Calculated properties

non-crystalline SiO$_{2}$ with 4.1 surface OH groups per square nanometer, reaction O-H* + Hf(NO3)4 → O-Hf(NO3)3* + HNO3, 1.45 nm² cell by rev-vdW-DF2//r2SCAN+rVV10 (remark: r2SCAN+rVV10 missed its lab check on barriers; one patch of a glass that a learned potential made; the slab has a lower form) -> activation energy E$_{a}$ referenced to the adsorbed state 1.07 eV, transition-state energy relative to the separated reactants -0.25 eV
hydrogen-terminated silicon (111) with one Si-H bond per top-layer atom, etch step (*Si)3SiH + I(g) → (*Si)3Si• + HI(g) (I• taking H), 1.15 nm² cell by RPBE//r2SCAN+rVV10 (remark: r2SCAN+rVV10 missed its lab check on barriers; semilocal DFT tends to lower or remove radicals' barriers; the saddle may be that of another motion) -> forward barrier from the adsorbed state 0.36 eV, ΔE$_{overall}$ (maximum of later-state minus earlier-state energy, incl. desorption) 0.36 eV